Simulation summary

crystal & space group & case & functional & result \\
\hline
orthorhombic KNaPdAs$_2$ & Cmcm & - & HSE06 & unit-cell edge length a 6.530 angstrom; lattice parameter b 12.72 angstrom; lattice constant c 6.007 angstrom; crystallographic density D$_x$ 4.238 g/cm³; average distance from each atom to its closest neighbor 2.758 angstrom; mean nearest-neighbour (NN) distance of palladium for a coordination number of 4 2.496 angstrom \\
C15 NbCr$_2$ & - & point defect Fe$_{\mathrm{Cr}}$, 1 in 16 & r2SCAN & unit-cell edge length a 6.900 angstrom; average of the 6 shortest interatomic distances from the doping site 2.442 angstrom; atomic volume change ΔΩ/Ω$_0$ -0.604 % \\
rhombohedral LaYSbBi & R3m & point defect As$_{\mathrm{Sb}}$, 1 in 7 & r2SCAN & unit-cell edge length a 4.536 angstrom; lattice constant c 22.19 angstrom; average of the 6 shortest interatomic distances from the doping site 3.088 angstrom; atomic volume change ΔΩ/Ω$_0$ -1.230 % \\
orthorhombic ZrMoSi$_4$C$_6$ & Pmm2 & point defect Hf$_{\mathrm{Zr}}$, 1 in 4 & r2SCAN & unit-cell edge length a 3.159 angstrom; lattice parameter b 3.182 angstrom; lattice constant c 13.92 angstrom; average of the 4 shortest interatomic distances from the doping site 2.148 angstrom; atomic volume change ΔΩ/Ω$_0$ -0.165 % \\
hexagonal HfTi$_6$SiC$_4$ & P$\bar{6}$m2 & point defect Ag$_{\mathrm{Ti}}$ (site 2 of 3), 1 in 24 & r2SCAN & unit-cell edge length a 3.068 angstrom; lattice constant c 18.94 angstrom; average of the 3 shortest interatomic distances from the doping site 2.305 angstrom; atomic volume change ΔΩ/Ω$_0$ 0.308 % \\
orthorhombic Zr$_5$Si$_3$ & Fmmm & point defect W$_{\mathrm{Zr}}$ (14-fold site), 1 in 20 & r2SCAN & unit-cell edge length a 9.775 angstrom; lattice parameter b 9.778 angstrom; lattice constant c 12.64 angstrom; average of the 14 shortest interatomic distances from the doping site 3.001 angstrom; atomic volume change ΔΩ/Ω$_0$ -1.222 % \\
cubic Ca$_2$AuGa & Fm$\bar{3}$m & point defect Si$_{\mathrm{Ga}}$, 1 in 8 & r2SCAN & unit-cell edge length a 7.247 angstrom; average of the 8 shortest interatomic distances from the doping site 3.089 angstrom; atomic volume change ΔΩ/Ω$_0$ -0.285 % \\
monoclinic Ge$_5$Si$_2$C & Pm & - & r2SCAN & unit-cell edge length a 6.541 angstrom; lattice parameter b 3.785 angstrom; lattice constant c 6.575 angstrom \\